Calculated properties

[r2SCAN+rVV10] uncovered (110) face of tantalum, O atom (in C5O5W; bonded to C; one of 2 alike) of reacted W(CO)6 (split into C5O5W (on Ta) and CO (on Ta)), areal coverage of 0.81 per square nanometer (remark: other products may be lower): r(O-C) = 1.15 Å, perpendicular height above the outermost heavy atom of the adsorbate-free substrate = 4.4 Å
[HSE06 on r2SCAN geometries] hexagonal AlN (P6₃mc, #186), Li_i at the core of the mixed threading dislocation with b = 1/3⟨11-23⟩, 1/3⟨11-23⟩ dislocation on (11̄00), line parallel to [0001], energetically preferred core among those found, defect–defect distance along the line 10.0 Å (remark: not checked against measurements): lowest-formation-energy charge state in the dislocation core, E_F at midgap = 0.00 e, most stable charge state in the bulk with the Fermi level at mid-gap = 1 e, +1/0 charge-state transition energy at the dislocation core, referenced to the bulk valence band edge = 2.49 eV, 0/-1 charge-state transition energy at the dislocation core, referenced to the bulk valence band edge = 2.85 eV
[rev-vdW-DF2] cleavage of CH₃CH₂CH₂CH₃* into CH₃CH₂CH₂CH₂* and H* on Al/Cu-terminated η2-CuAl(001) (setting with b shortest and a longest): d_TS(C-H), breaking bond = 1.58 Å, imaginary frequency of the transition state (magnitude, rigid slab) = 1196 cm⁻¹, net Bader charge on the adsorbate in the activated complex = -0.59 e, zero-point energy correction to the forward activation energy = -0.16 eV
[LC-ωPBE-D3(BJ)/SMD//B3LYP-D4] the aqueous cleavage of the Ge-Ge bond of Ge(OH)F2-GeH3 (a cluster model of germanium) by F⁻, 3 further explicit waters, etchant at 1 mol/L, associative path (remark: this method missed its lab check): Gibbs free energy of the product complex relative to the separated reactants at 25 °C = -3.0 kJ/mol
[HSE06] 4H-SiC, platinum interstitial, 4H polytype, charge +1, spin 1/2, about C1 symmetry, nucleus: Pt with 3 C at 1.93 to 2.18 Å and 4 Si at 2.14 to 2.53 Å, part of the defect, 1.93 Å from the atom with the most spin (remark: transition-metal guests' couplings missed their lab check; the orbital term is left out, and may be large): b(¹⁹⁵Pt) (A_∥ = a_iso + 2b) = -90.3 MHz
[RPBE on r2SCAN+rVV10 geometries] HfO₂(100) thin-film capacitor (tetragonal P42/nmc phase, Ru(0001) electrodes, short-circuited), 8 cation planes thick, clamped to the polar phase's lattice, pseudocubic indices, fourfold axis in the plane along the polar phase's long axis, hcp Ru strained to fit the film, abrupt single-domain model (remark: the same calculation in HSE06 missed its lab check; the electrode is strained by up to 6.4%; the film's middle turned polar): (φ_n,top + φ_n,bottom)/2 = 2.16 eV, hole barrier height averaged over both interfaces = 2.41 eV
[r2SCAN+rVV10] Si0.5Ge0.5(100)-(2×1), with one H on each dimer atom, C atom (in C5H5Mg; bonded to H, 2 C and Mg; one of 5 alike) of the adsorbed product of the step Si-H* + MgCp2 → Si-Mg(C5H5)* + CpH, coverage 0.82 per nm² (remark: one random arrangement of the alloy; the product may have lower forms): r(C-H) = 1.08 Å, C–C bond length = 1.42 Å, r(C-Mg) = 2.30 Å, perpendicular height above the outermost heavy atom of the adsorbate-free substrate = 3.8 Å
[rev-vdW-DF2] (CH₃)₃CNH₂* → CH₃C(CH₂)(CH₃)NH₂* + H* on Cp-precovered Ir(111) (1.9 Cp/nm²), surface cell area 1.61 nm² (remark: the layer has a lower arrangement that the search missed): d_TS(C-H), breaking bond = 1.48 Å, imaginary frequency of the transition state (magnitude, rigid slab) = 838 cm⁻¹, net Bader charge on the adsorbate in the activated complex = 0.14 e, zero-point energy correction to the forward activation energy = -0.13 eV
[HSE06 (partly with r2SCAN force constants) + T-matrix and Boltzmann transport] GaAs, titanium-for-gallium substitution, q = -1, 2S = 2, no scattering by free electrons or holes (remark: the same calculation in r2SCAN missed its lab check on dopants that give free carriers; the defect's scattering is probably a little low; leaves out scattering by the defect's spin or reorientation; from a small supercell, whose images affect the defect strongly): κ_ph (T = 300 K, n_def = 1 × 10¹⁷ cm⁻³) = 46.2 W m-1 K-1, k_L (300 K, defect conc. 1e18 cm⁻³) = 45.8 W m-1 K-1, 300 K lattice thermal conductivity at a defect density of 1E19 cm-3 = 43.2 W m-1 K-1, phonon thermal conductivity at 300 K and a defect density of 1 × 10²⁰ cm⁻³ = 30.9 W m-1 K-1, κ_L at 300 K with 1 × 10²¹ defects/cm³ = 13.9 W m-1 K-1
[TASK] arsenic vacancy near the interface of (110)-oriented In₀.₅Ga₀.₅As with Al₂O₃, 9.1 Å from interface 2 toward the In₀.₅Ga₀.₅As bulk, bottom (110) In₀.₅Ga₀.₅As/Al₂O₃ boundary, bonds to 2 Ga + 2 In (remark: one site in one model; shallow levels aren't counted): stable charge state q at E_F = E_V (In₀.₅Ga₀.₅As) = 1 e, stable defect charge state at E_F = E_C of In₀.₅Ga₀.₅As = -1 e
[HSE06 on r2SCAN geometries] indium zinc oxide (amorphous, 1 In per 1 Zn), Zn atom (bonded to 4 O; 2.45 Å from the defect) at interstitial H (charge +1; as a hydroxyl; nearest metals Zn at 2.5 Å, Zn at 2.5 Å, Zn at 2.5 Å, In at 2.7 Å and In at 2.8 Å) (remark: such values missed their lab check; a learned potential made the glass; includes a lasting rearrangement of the glass): ⁶⁷Zn quadrupole coupling C_Q (eQV_zz/h) = -22.2 MHz
[DD-PBE0 on r2SCAN geometries] an extra Sr atom in amorphous La2O3, charge +2, mean over cells (remark: not checked against measurements; a learned potential made the glass; a saddle is unconfirmed; the glass settles at the lowest site, which raises the barrier): energy barrier to migrate 10 Å from the most stable site = 6.69 eV